DFT results

According to r2SCAN, Sc2PbSb in R-3m has a density of 6.692 g/cm³, a mean distance to the nearest neighbour of 2.937 Å, a lattice constant a of 4.034 Å, a lattice constant c of 22.12 Å and a mean distance from the Pb site to its 6 nearest neighbours of 3.042 Å. According to r2SCAN, Ti₆N in Cmmm has a density of 4.725 g/cm³, a mean distance to the nearest neighbour of 2.170 Å, a lattice constant a of 4.431 Å, a lattice constant b of 8.244 Å, a lattice constant c of 5.795 Å and a mean distance from the N site to its 6 nearest neighbours of 2.083 Å. At the r2SCAN level, RuPtCuAl in F-43m shows a density of 12.07 g/cm³, a mean distance to the nearest neighbour of 2.585 Å, a lattice constant a of 5.970 Å and a mean distance from the Cu site to its 8 nearest neighbours of 2.585 Å. At the r2SCAN level, HfIrCu₂ in P4/mmm shows a density of 14.25 g/cm³, a mean distance to the nearest neighbour of 2.691 Å, a lattice constant a of 3.806 Å, a lattice constant c of 4.003 Å and a mean distance from the Cu site to its 12 nearest neighbours of 2.738 Å. According to PBEsol, Nb₄N₂PAs in P-6m2 has a density of 7.787 g/cm³, a mean distance to the nearest neighbour of 2.284 Å, a lattice constant a of 3.262 Å, a lattice constant c of 11.70 Å and a mean distance from the Nb site to its 3 nearest neighbours of 2.181 Å. At the r2SCAN level, TaTiC2 in Pmmn shows a density of 9.856 g/cm³, a mean distance to the nearest neighbour of 2.185 Å, a lattice constant a of 3.113 Å, a lattice constant b of 4.405 Å, a lattice constant c of 6.213 Å and a mean distance from the Ta site to its 6 nearest neighbours of 2.208 Å. According to r2SCAN, Ga₄In₂N₄SbP in Cm has a density of 6.189 g/cm³, a mean distance to the nearest neighbour of 2.103 Å, a lattice constant a of 6.067 Å, a lattice constant b of 11.70 Å, a lattice constant c of 5.997 Å and a β of the conventional cell of 115.2 °. At the r2SCAN level, VFe₄AlSn₂ in R-3m shows a density of 8.641 g/cm³, a mean distance to the nearest neighbour of 2.544 Å, a lattice constant a of 4.176 Å, a lattice constant c of 20.56 Å and a mean distance from the Sn site to its 8 nearest neighbours of 2.562 Å. At the r2SCAN level, Mg2TiGeO6 in C2/m shows a density of 4.680 g/cm³, a mean distance to the nearest neighbour of 1.942 Å, a lattice constant a of 9.357 Å, a lattice constant b of 2.841 Å, a lattice constant c of 7.086 Å and a β of the conventional cell of 92.96 °. At the r2SCAN level, Al₂B₄As₃Sb₃ in P3m1 shows a density of 5.011 g/cm³, a mean distance to the nearest neighbour of 2.234 Å, a lattice constant a of 3.754 Å and a mean distance from the Al site to its 4 nearest neighbours of 2.418 Å. According to r2SCAN, ScZrIr₂ in Fm-3m has a density of 12.45 g/cm³, a mean distance to the nearest neighbour of 2.825 Å, a lattice constant a of 6.525 Å and a mean distance from the Ir site to its 8 nearest neighbours of 2.825 Å. According to r2SCAN, GaB₄N₄P in R3m has a density of 4.096 g/cm³, a mean distance to the nearest neighbour of 1.630 Å, a lattice constant a of 2.832 Å, a lattice constant c of 35.01 Å and a mean distance from the Ga site to its 4 nearest neighbours of 1.858 Å. At the r2SCAN level, Ga3AlP3N in Pmm2 shows a density of 4.072 g/cm³, a mean distance to the nearest neighbour of 2.166 Å, a lattice constant a of 3.655 Å, a lattice constant b of 7.429 Å, a lattice constant c of 5.152 Å and a mean distance from P to its 4 nearest neighbours of 2.335 Å. At the r2SCAN level, Ga4Al3N4As3 in R3m shows a density of 4.863 g/cm³, a mean distance to the nearest neighbour of 2.075 Å, a lattice constant a of 3.509 Å, a lattice constant c of 61.55 Å and a mean distance from the N site to its 4 nearest neighbours of 2.056 Å. At the r2SCAN level, IrGe₂ in P6/mmm shows a density of 11.68 g/cm³, a mean distance to the nearest neighbour of 2.645 Å, a lattice constant a of 4.472 Å, a lattice constant c of 2.771 Å and a shortest distance from Ir to another atom of 2.771 Å. According to r2SCAN, TiSi₅C₆ in P3m1 has a density of 3.343 g/cm³, a mean distance to the nearest neighbour of 1.899 Å, a lattice constant a of 3.109 Å, a lattice constant c of 15.44 Å and a mean distance from the Ti site to its 4 nearest neighbours of 2.002 Å. At the r2SCAN level, LiScTe₂ in P-3m1 shows a density of 4.902 g/cm³, a mean distance to the nearest neighbour of 2.952 Å, a lattice constant a of 4.150 Å, a lattice constant c of 6.974 Å and a mean distance from the Te site to its 6 nearest neighbours of 2.964 Å. At the r2SCAN level, Sn₂Ge₄SiC in Fmm2 shows a density of 5.382 g/cm³, a mean distance to the nearest neighbour of 2.259 Å, a lattice constant a of 7.869 Å, a lattice constant b of 7.961 Å, a lattice constant c of 11.19 Å and a mean distance from C to its 2 nearest neighbours of 2.063 Å. According to r2SCAN, AgZn₂AlTe₄ in I-42m has a density of 5.435 g/cm³, a mean distance to the nearest neighbour of 2.656 Å, a lattice constant a of 6.231 Å, a lattice constant c of 12.21 Å and a mean distance from the Ag site to its 4 nearest neighbours of 2.772 Å. According to HSE06, Li₂Nb₂Se₃Te in P3m1 has a density of 6.177 g/cm³, a mean distance to the nearest neighbour of 2.640 Å, a lattice constant a of 3.549 Å, a lattice constant c of 13.90 Å and a mean distance from the Te site to its 6 nearest neighbours of 2.838 Å. At the r2SCAN level, zinc-blende gallium(III) nitride shows a density of 6.077 g/cm³, a mean distance to the nearest neighbour of 1.951 Å, a lattice constant a of 4.506 Å and a mean distance from Ga to its 4 nearest neighbours of 1.951 Å. In the lab, it shows a density of 6.095 g/cm³ (zincblende) and a = 4.52 Å (3C, 298 K). At the r2SCAN level, Mo₂PtRh in P4/mmm shows a density of 13.74 g/cm³, a mean distance to the nearest neighbour of 2.712 Å, a lattice constant a of 3.835 Å, a lattice constant c of 4.027 Å and a mean distance from the Pt site to its 12 nearest neighbours of 2.757 Å. At the r2SCAN level, Mg₃ZnS₃Te in Pm shows a density of 3.104 g/cm³, a mean distance to the nearest neighbour of 2.434 Å, a lattice constant a of 6.613 Å, a lattice constant b of 4.128 Å, a lattice constant c of 7.095 Å and a β of the conventional cell of 90.50 °. At the PBEsol level, La₂AsO₂ in I4/mmm shows a density of 6.156 g/cm³, a mean distance to the nearest neighbour of 2.564 Å, a lattice constant a of 3.941 Å, a lattice constant c of 13.36 Å and a mean distance from the La site to its 4 nearest neighbours of 2.335 Å.